| compound | case | theory | remark | shift in the top-electrode electron injection barrier, referenced to the stoichiometric interface [eV] |
|---|---|---|---|---|
| short-circuited TiN(111)/Pca2_1-ZrO2(001)/TiN(111) heterostructure with each electrode terminated by its Ti plane | 8 cation planes thick, rock-salt TiN strained to fit the film, abrupt single-domain model, polarization counted from cubic fluorite, with 1/2 O added and 1/2 H added for each outermost cation at its top interface, polarized away from the top interface | r2SCAN+rVV10 | not checked against measurements; a band edge is near the Fermi level in r2SCAN+rVV10, so carriers may spill into the film; electrons in the film probably pin an interface's barrier; a band edge is near the Fermi level in r2SCAN+rVV10, so carriers may spill into the film in the reference capacitor; electrons in the film probably pin an interface's barrier in the reference capacitor | -0.03 |